DFT results

Cd3 Mg1 Se1 Te3 in Amm2 by PET-MAD-S 1.6 (machine-learned potential) -> energy of formation -0.75 eV/atom
NbCr2B4 in Immm by PBEsol -> energy of formation -0.62 eV/atom
Ni1 Pt2 Sn1 in P4/mmm by LDA -> energy of formation -0.33 eV/atom
Fe1 Ge2 Hf1 Mn1 in I-4m2 by r2SCAN (remark: doubtful) -> energy of formation -0.32 eV/atom
Co2 Mn1 Ni4 Pt1 in Fmm2 by PBEsol -> energy of formation -0.04 eV/atom
C17H10N5O8S4 in P-1 by HSE06+D3(BJ) (remark: doubtful: it includes the strain energy of another functional's geometry) -> energy of formation -0.12 eV/atom
Mn8 Pt1 in I4/mmm by PET-OMat-S (machine-learned potential) -> energy of formation -0.05 eV/atom
Ti8Ru3Pd in P4/mmm by PET-OMat-S (machine-learned potential) -> energy of formation -0.50 eV/atom
Pb5Mg2Se2Te5 in R3m by PBEsol -> energy of formation -0.54 eV/atom
Al6 O12 Pb4 Te1 in I-43m by HSE06 -> energy of formation -2.40 eV/atom
Cd3SnSe2Te2 in P4mm by r2SCAN -> energy of formation -0.46 eV/atom
L21 Ni2CuSn by r2SCAN -> energy of formation -0.10 eV/atom
B4 In2 P3 Sb3 in P3m1 by r2SCAN -> energy of formation 0.13 eV/atom
Hf1 Mn2 O9 Pb3 in P-3m1 by HSE06 -> energy of formation -1.79 eV/atom
In2 N1 Sr4 in I4_1/amd by MACE-MPA-0 (machine-learned potential) -> energy of formation -0.53 eV/atom
Ca6 O7 S1 Ta1 in F-43m by PBEsol -> energy of formation -2.76 eV/atom
Se2 Sn1 Te2 Zr1 in Cm by HSE06+D3(BJ) (remark: doubtful: it includes the strain energy of another functional's geometry) -> energy of formation -0.73 eV/atom
Br2 H1 Tl1 in I4/mcm by rSCAN (remark: doubtful: it includes the strain energy of another functional's geometry) -> energy of formation -0.72 eV/atom
Cu3 Ga1 S6 in Cmmm by PBEsol -> energy of formation -0.08 eV/atom
Cu3 N1 S4 in I-42m by HSE06 -> energy of formation 0.22 eV/atom
Fe1 La1 Se3 in Pnma, in the ferromagnetic phase by r2SCAN -> energy of formation -1.29 eV/atom
Pb2 Y1 in Cmcm by PBEsol -> energy of formation -0.46 eV/atom; vs experiment: Pb2 Y1 (phase not stated): formation enthalpy = -111.7 kJ/mol (direct isoperibol calorimetry)
Co6 Mo1 Pt1 in P4/mmm by LDA (remark: doubtful: it includes the strain energy of another functional's geometry) -> energy of formation -0.02 eV/atom
Pd4 Rh1 Zn5 in P4/mmm by LAK (remark: doubtful: it includes the strain energy of another functional's geometry) -> energy of formation -0.51 eV/atom
Fe3 Ru5 in P2/m by HSE06 (remark: doubtful: it includes the strain energy of another functional's geometry) -> energy of formation 0.22 eV/atom
Ag5 La1 in F-43m by AM05 (remark: doubtful: it includes the strain energy of another functional's geometry) -> energy of formation -0.17 eV/atom
Co6 Nb1 Ti5 in Cmmm by r2SCAN+rVV10 -> energy of formation -0.37 eV/atom
Pd2 Y1 Zn1 in Pmma by LDA (remark: doubtful: it includes the strain energy of another functional's geometry) -> energy of formation -0.65 eV/atom
As1 Sc4 Se3 in Cmmm by SevenNet-l3i5 (machine-learned potential) -> energy of formation -1.61 eV/atom
Bi1 Cd2 O6 Sb1 in R-3 by PBEsol -> energy of formation -1.31 eV/atom
C1 Hf1 N3 Ti3 in P4/mmm by vdW-DF2 -> energy of formation -1.67 eV/atom
CoAuCu3In in P3m1 by PBEsol -> energy of formation 0.13 eV/atom